LAK + Boltzmann transport with a constant mean free path predicts that Nb5N6 (P63/mcm) (r2SCAN structure) (remark: the same calculation in r2SCAN missed its lab check; a component's sign depends on the scattering that is assumed) has an ordinary R_H (B ∥ a, B → 0, 295 K) of -6.95 ×10⁻¹⁰ m³/C, an ordinary Hall coefficient R_0 in the low-field limit (T = 295 K, H ∥ c, negative for electrons) of 3.13 ×10⁻¹⁰ m³/C and a direction-averaged ordinary low-field Hall coefficient R_H at 295 K (negative for electrons) of -3.59 ×10⁻¹⁰ m³/C.
r2SCAN + Boltzmann transport with a constant relaxation time gives SrPd2Ge2 (I4/mmm) (r2SCAN structure) (remark: this method missed its lab check on Hall coefficients for a constant mean free path) an ordinary R_H (B ∥ a, B → 0, 295 K) of 1.76 ×10⁻¹⁰ m³/C, an ordinary Hall coefficient R_0 in the low-field limit (T = 295 K, H ∥ c, negative for electrons) of -0.031 ×10⁻¹⁰ m³/C and a direction-averaged ordinary low-field Hall coefficient R_H at 295 K (negative for electrons) of 1.17 ×10⁻¹⁰ m³/C.
HSE06 + Boltzmann transport with a constant relaxation time predicts that Nb2CP MAX phase (at the r2SCAN equilibrium geometry) (remark: the same calculation in r2SCAN missed its lab check on Hall coefficients for a constant mean free path) has an ordinary R_H (B ∥ a, B → 0, 295 K) of -2.58 ×10⁻¹⁰ m³/C, an ordinary Hall coefficient R_0 in the low-field limit (T = 295 K, H ∥ c, negative for electrons) of -1.42 ×10⁻¹⁰ m³/C and a direction-averaged ordinary low-field Hall coefficient R_H at 295 K (negative for electrons) of -2.19 ×10⁻¹⁰ m³/C.
PBEsol + Boltzmann transport with a constant mean free path predicts that InMo6S8 (R-3) (r2SCAN structure) (remark: the same calculation in r2SCAN missed its lab check; the mean Hall coefficient's sign depends on the scattering that is assumed) has an ordinary R_H (B ∥ a, B → 0, 295 K) of -0.227 ×10⁻¹⁰ m³/C, an ordinary Hall coefficient R_0 in the low-field limit (T = 295 K, H ∥ c, negative for electrons) of 6.63 ×10⁻¹⁰ m³/C and a direction-averaged ordinary low-field Hall coefficient R_H at 295 K (negative for electrons) of 2.06 ×10⁻¹⁰ m³/C.
LAK + Boltzmann transport with a constant relaxation time predicts that intermetallic Y2Pt (#62) (r²SCAN geometry, b < a < c setting) (remark: the same calculation in r2SCAN missed its lab check on Hall coefficients for a constant mean free path; so anisotropic that a polycrystal's value can lie far from the mean) has an ordinary R_H (B ∥ a, B → 0, 295 K) of -3.06 ×10⁻¹⁰ m³/C, a low-field Hall coefficient R_0 for H ∥ b at T = 295 K of -13.6 ×10⁻¹⁰ m³/C, an ordinary Hall coefficient R_0 in the low-field limit (T = 295 K, H ∥ c, negative for electrons) of 1.49 ×10⁻¹⁰ m³/C and a direction-averaged ordinary low-field Hall coefficient R_H at 295 K (negative for electrons) of -5.05 ×10⁻¹⁰ m³/C.
HSE06 + Boltzmann transport with a constant mean free path predicts that intermetallic K6ZnBi5 (#59) (r²SCAN meta-GGA geometry, axes labelled b, c, a from longest to shortest) (remark: the same calculation in r2SCAN missed its lab check; without dispersion, so weakly bound layers or chains may lie too far apart; its Fermi surface is small, so slight doping could change this greatly; the mean Hall coefficient's sign depends on the scattering that is assumed; so anisotropic that a polycrystal's value can lie far from the mean; numerically unsure, as it hardly conducts in one direction) has an ordinary R_H (B ∥ a, B → 0, 295 K) of -196 ×10⁻¹⁰ m³/C, a low-field Hall coefficient R_0 for H ∥ b at T = 295 K of 46.0 ×10⁻¹⁰ m³/C, an ordinary Hall coefficient R_0 in the low-field limit (T = 295 K, H ∥ c, negative for electrons) of 14.9 ×10⁻¹⁰ m³/C and a direction-averaged ordinary low-field Hall coefficient R_H at 295 K (negative for electrons) of -45.0 ×10⁻¹⁰ m³/C.
HSE06 + Boltzmann transport with a constant mean free path predicts that gamma-molybdenum monocarbide (#187) (at the r2SCAN equilibrium geometry) (remark: the same calculation in r2SCAN missed its lab check) has an ordinary R_H (B ∥ a, B → 0, 295 K) of 5.26 ×10⁻¹⁰ m³/C, an ordinary Hall coefficient R_0 in the low-field limit (T = 295 K, H ∥ c, negative for electrons) of 7.27 ×10⁻¹⁰ m³/C and a direction-averaged ordinary low-field Hall coefficient R_H at 295 K (negative for electrons) of 5.93 ×10⁻¹⁰ m³/C.
HSE06 + Boltzmann transport with a constant mean free path predicts that the lanthanum iridium boride LaIr4B4 (#86) (at the r2SCAN equilibrium geometry) (remark: the same calculation in r2SCAN missed its lab check; so anisotropic that a polycrystal's value can lie far from the mean) has an ordinary R_H (B ∥ a, B → 0, 295 K) of 8.02 ×10⁻¹⁰ m³/C, an ordinary Hall coefficient R_0 in the low-field limit (T = 295 K, H ∥ c, negative for electrons) of -39.3 ×10⁻¹⁰ m³/C and a direction-averaged ordinary low-field Hall coefficient R_H at 295 K (negative for electrons) of -7.75 ×10⁻¹⁰ m³/C.
r2SCAN+SOC + Boltzmann transport with a constant mean free path predicts that Ta2Se8I (#97) (at the r2SCAN equilibrium geometry) (remark: the same calculation in r2SCAN missed its lab check; without dispersion, so weakly bound layers or chains may lie too far apart; the mean Hall coefficient's sign depends on the scattering that is assumed; may not be converged; so anisotropic that a polycrystal's value can lie far from the mean; numerically unsure, as it hardly conducts in one direction) has an ordinary R_H (B ∥ a, B → 0, 295 K) of 54.2 ×10⁻¹⁰ m³/C, an ordinary Hall coefficient R_0 in the low-field limit (T = 295 K, H ∥ c, negative for electrons) of 156 ×10⁻¹⁰ m³/C and a direction-averaged ordinary low-field Hall coefficient R_H at 295 K (negative for electrons) of 88.2 ×10⁻¹⁰ m³/C.
PBEsol + Boltzmann transport with a constant mean free path predicts that intermetallic In5Bi3 (#140) (at the r2SCAN equilibrium geometry) (remark: the same calculation in r2SCAN missed its lab check; without dispersion, so weakly bound layers or chains may lie too far apart; a component's sign depends on the scattering that is assumed; may not be converged) has an ordinary R_H (B ∥ a, B → 0, 295 K) of -3.31 ×10⁻¹⁰ m³/C, an ordinary Hall coefficient R_0 in the low-field limit (T = 295 K, H ∥ c, negative for electrons) of 0.091 ×10⁻¹⁰ m³/C and a direction-averaged ordinary low-field Hall coefficient R_H at 295 K (negative for electrons) of -2.17 ×10⁻¹⁰ m³/C.
HSE06 + Boltzmann transport with a constant relaxation time gives the cesium mercury bromide CsHgBr3 (#221) (at the r2SCAN equilibrium geometry) (remark: the same calculation in r2SCAN missed its lab check on Hall coefficients for a constant mean free path; without dispersion, so weakly bound layers or chains may lie too far apart; its Fermi surface is small, so slight doping could change this greatly; the mean Hall coefficient's sign depends on the scattering that is assumed) a weak-field ordinary Hall coefficient at 295 K of -503 ×10⁻¹⁰ m³/C.
HSE06 + Boltzmann transport with a constant mean free path predicts that tungsten digermanide (#62) (r²SCAN geometry, b < a < c setting) (remark: the same calculation in r2SCAN missed its lab check; a component's sign depends on the scattering that is assumed) has an ordinary R_H (B ∥ a, B → 0, 295 K) of 36.5 ×10⁻¹⁰ m³/C, a low-field Hall coefficient R_0 for H ∥ b at T = 295 K of -48.2 ×10⁻¹⁰ m³/C, an ordinary Hall coefficient R_0 in the low-field limit (T = 295 K, H ∥ c, negative for electrons) of -19.6 ×10⁻¹⁰ m³/C and a direction-averaged ordinary low-field Hall coefficient R_H at 295 K (negative for electrons) of -10.4 ×10⁻¹⁰ m³/C.
PBEsol + Boltzmann transport with a constant relaxation time gives the vanadium cobalt boride VCoB3 (#63) (at the r2SCAN equilibrium geometry, lattice constants ordered c < a < b) (remark: the same calculation in r2SCAN missed its lab check on Hall coefficients for a constant mean free path; the mean Hall coefficient's sign depends on the scattering that is assumed; so anisotropic that a polycrystal's value can lie far from the mean) an ordinary R_H (B ∥ a, B → 0, 295 K) of -0.975 ×10⁻¹⁰ m³/C, a low-field Hall coefficient R_0 for H ∥ b at T = 295 K of -1.15 ×10⁻¹⁰ m³/C, an ordinary Hall coefficient R_0 in the low-field limit (T = 295 K, H ∥ c, negative for electrons) of 2.97 ×10⁻¹⁰ m³/C and a direction-averaged ordinary low-field Hall coefficient R_H at 295 K (negative for electrons) of 0.282 ×10⁻¹⁰ m³/C.
r2SCAN + Boltzmann transport with a constant relaxation time gives Ru2B3 (P63/mmc) (r2SCAN structure) (remark: this method missed its lab check on Hall coefficients for a constant mean free path; a component's sign depends on the scattering that is assumed) an ordinary R_H (B ∥ a, B → 0, 295 K) of 3.49 ×10⁻¹⁰ m³/C, an ordinary Hall coefficient R_0 in the low-field limit (T = 295 K, H ∥ c, negative for electrons) of 0.628 ×10⁻¹⁰ m³/C and a direction-averaged ordinary low-field Hall coefficient R_H at 295 K (negative for electrons) of 2.54 ×10⁻¹⁰ m³/C.
HSE06 + Boltzmann transport with a constant relaxation time gives β-tungsten monoboride (at the r2SCAN equilibrium geometry, lattice constants ordered c < a < b) (remark: the same calculation in r2SCAN missed its lab check on Hall coefficients for a constant mean free path) an ordinary R_H (B ∥ a, B → 0, 295 K) of -0.745 ×10⁻¹⁰ m³/C, a low-field Hall coefficient R_0 for H ∥ b at T = 295 K of -0.853 ×10⁻¹⁰ m³/C, an ordinary Hall coefficient R_0 in the low-field limit (T = 295 K, H ∥ c, negative for electrons) of -2.07 ×10⁻¹⁰ m³/C and a direction-averaged ordinary low-field Hall coefficient R_H at 295 K (negative for electrons) of -1.22 ×10⁻¹⁰ m³/C.
LAK + Boltzmann transport with a constant mean free path predicts that Li2AgGe (R-3m) (r2SCAN structure) (remark: the same calculation in r2SCAN missed its lab check; so anisotropic that a polycrystal's value can lie far from the mean) has an ordinary R_H (B ∥ a, B → 0, 295 K) of 4.40 ×10⁻¹⁰ m³/C, an ordinary Hall coefficient R_0 in the low-field limit (T = 295 K, H ∥ c, negative for electrons) of 4.07 ×10⁻¹⁰ m³/C and a direction-averaged ordinary low-field Hall coefficient R_H at 295 K (negative for electrons) of 4.29 ×10⁻¹⁰ m³/C.